First-principles data

- rhombohedral VRuCoSi<sub>3</sub> [R3m], (0001) plane strained biaxially by +2%, remaining dimensions unchanged: HSE06 density of states within about 0.2 eV of the Fermi level 0.400 states/eV per atom, energy relative to the unstrained cell 14.82 meV/atom, mean in-plane stress, positive in tension 8.168 GPa
- monoclinic In<sub>6</sub>Sb<sub>3</sub>Te<sub>2</sub>Se [C2/m], constrained to the Y<sub>6</sub>Sb<sub>3</sub>Te<sub>2</sub>Se lattice: PBEsol density of states within about 0.4 eV of the Fermi level 0.379 states/eV per atom
- orthorhombic BaPb<sub>3</sub>S<sub>4</sub> [Cmmm], under uniaxial strain of +1.6% in the [010] direction, other dimensions fixed: r2SCAN mean distance to the nearest neighbour 3.031 Å, shortest distance from Pb to its first shell of neighbours 2.993 Å, longest distance from Pb to its first shell of neighbours 3.092 Å
- tetragonal BaCuGaSn<sub>2</sub> [I4mm], constrained to the BaPtGaSn<sub>2</sub> lattice: PBEsol resistivity times mean free path, ρλ (along c) 27.75 10⁻¹⁶ Ω m²